First-principles data

1. Cu_6 on TiN(111) with the next N plane completely substituted by F, most stable configuration found, no reaction with the surface: RPBE (remark: the same calculation in r2SCAN+rVV10 missed its lab check; an idealized termination) average adatom–adatom binding energy per atom of the cluster, isolated-adatom reference (positive = attractive) 1.70 eV, E_form per atom (vs. bulk metal) 1.34 eV, per-atom atomisation energy of the adsorbed cluster into gas-phase atoms, leaving the clean slab 1.70 eV, splitting energy into 4-atom + 2-atom adsorbed clusters 2.46 eV, splitting energy into 3-atom + 3-atom adsorbed clusters 2.98 eV
2. Cu_n (n = 6) on an α-cristobalite SiO2(101) slab carrying 4.9 surface Si-CH3 units per nm², most stable configuration found, no reaction with the surface: r2SCAN+rVV10 (remark: this method missed its lab check) average adatom–adatom binding energy per atom of the cluster, isolated-adatom reference (positive = attractive) 1.80 eV, energy to remove one atom from the cluster as an isolated adatom 2.63 eV, E_form per atom (vs. bulk metal) 1.85 eV, per-atom atomisation energy of the adsorbed cluster into gas-phase atoms, leaving the clean slab 2.28 eV, splitting energy into 4-atom + 2-atom adsorbed clusters 2.27 eV, splitting energy into 3-atom + 3-atom adsorbed clusters 3.25 eV
3. cluster of 4 Ag atoms on Ru(0001), most stable configuration found, no reaction with the surface: PBEsol (remark: the same calculation in r2SCAN+rVV10 missed its lab check) average adatom–adatom binding energy per atom of the cluster, isolated-adatom reference (positive = attractive) 0.15 eV, energy to remove one atom from the cluster as an isolated adatom 0.22 eV, E_form per atom (vs. bulk metal) -0.01 eV, per-atom atomisation energy of the adsorbed cluster into gas-phase atoms, leaving the clean slab 3.10 eV, splitting energy into 2-atom + 2-atom adsorbed clusters 0.34 eV
4. a 2-atom W cluster on Si(111), with one CH3 on each top Si atom, lowest form found, unreacted with the surface: PBEsol (remark: the same calculation in r2SCAN+rVV10 missed its lab check; rests on an intact structure that is metastable against reacting with the surface) average adatom–adatom binding energy per atom of the cluster, isolated-adatom reference (positive = attractive) 2.85 eV, energy to remove one atom from the cluster as an isolated adatom 5.70 eV